Simulation summary

As₅In₆P in P3m1 (under biaxial strain of -1.2% in the (0001) plane) was studied in DFT-PBEsol (remark: without LO-TO splitting), where its highest zone-center phonon equals 311 cm⁻¹.
Ag₂GePbSe₄ in I-4 was studied in HSE06@PBE, where its calculated smallest direct gap equals 1.611 eV.
Within DFT-HSE06, AlIn₂P₃ in P3m1 (under uniaxial strain of +1.6% in the [0001] direction) is found to have a calculated smallest direct gap of 1.770 eV.
Within RPBE, Heusler AlNbRu₂ is found to have a density of states within about 0.2 eV of the Fermi level of 0.067 states/eV per atom.
GeSi₃ in R3m (under biaxial strain of -1.5% in the (0001) plane) was studied in GFN1-xTB (tight binding), where its energy relative to the unstrained cell equals 5.686 meV/atom and its mean in-plane stress, positive in tension equals -2.741 GPa.
Ba₂Cu₃LuO₆ in P4/mmm (under biaxial strain of -2.4% in the (001) plane) was studied in DFT-r2SCAN, where its strain normal to the (001) plane equals 2.261 %.
Within PBE+D3(BJ), SSeW in P-3m1 (applied [1-100]–[11-20] shear of +4.5%) is found to have a lowest optical phonon at the zone centre (negative if imaginary) of 26.72 cm⁻¹, a mean electronic relative permittivity of 12.46 and a long-wavelength refractive index (mean over directions) of 3.529.
Ge₃Si₅ in Pmm2 (under biaxial strain of +1% in the (001) plane) was studied in GFN1-xTB (tight binding), where its lowest optical phonon at the zone centre (negative if imaginary) equals 71.45 cm⁻¹.
Within PBE+D3(BJ), aluminium monoxycarbide (Al₂CO) in P-4m2 is found to have a volume of 11.1 Å³ per atom.
A two-dimensional crystal of lead monoxide (PbO) (biaxial strain ε∥ = +1.5%) was studied in DFT-PBEsol, where its electron affinity equals 2.19 eV.
Within GW (G₀W₀@PBE), O3-type sodium cobalt oxide (at a pressure of 10 GPa) is found to have a calculated band gap of 1.93 eV.
Within CHGNet 0.3.0 (machine-learned potential), O₅PTa in C2/c (under biaxial strain of -1.2% in the (100) plane) is found to have an energy relative to the unstrained cell of 1.964 meV/atom and a mean in-plane stress, positive in tension of -1.974 GPa.